Computed values

Task: estimate the DFT (LDA) result for hexagonal HfGa (11-20) in P-6m2, No. 187 (film thickness 9.4 Å).
Answer: DOS near E_F (about ±0.2 eV) 0.885 states/eV per atom

Task: estimate the DFT (r2SCAN) result for Fe3Sn in Fm-3m.
Answer: DOS near E_F (about ±0.2 eV) 0.802 states/eV per atom, ⟨v_F⟩ 3.537 10⁵ m/s, spin polarization near the Fermi level -57.15 % and maximum site-projected spin moment 2.770 Bohr magnetons
Measurements on Fe3Sn (D0_19, P63/mmc) find an ordered moment of 2.27 μB (for Fe, 77 K).

Task: estimate the DFT (LDA) result for orthorhombic ordered Sn0.5Ge0.5 in Pmma, No. 51.
Answer: DOS near E_F (about ±0.2 eV) 0.101 states/eV per atom

Task: estimate the WC result for a (110) surface slab of KHg2 (approximately 9 Å thick, with Au on the outermost Hg sites).
Answer: DOS near E_F (about ±0.2 eV) 0.336 states/eV per atom

Q: What does DFT-PBEsol give for tetragonal copper(II) oxide in P42/mmc, No. 131?
A: The DOS near E_F (about ±0.2 eV) is 0.559 states/eV per atom and the ⟨v_F⟩ is 2.971 10⁵ m/s.

Task: estimate the DFT (r2SCAN) result for B2 PdCu in Pm-3m, No. 221 (remark: doubtful).
Answer: DOS near E_F (about ±0.2 eV) 0.582 states/eV per atom

Task: estimate the DFT-PBEsol result for orthorhombic VTiO4 (010) in Cmmm, No. 65 (film thickness 13.0 Å).
Answer: DOS near E_F (about ±0.2 eV) 0.373 states/eV per atom, spin polarization near the Fermi level 99.64 % and maximum site-projected spin moment 0.799 Bohr magnetons

Task: estimate the DFT-PBEsol result for 4H-copper (0001) in P63/mmc, No. 194 (film thickness 6.2 Å) (remark: doubtful).
Answer: DOS near E_F (about ±0.2 eV) 0.352 states/eV per atom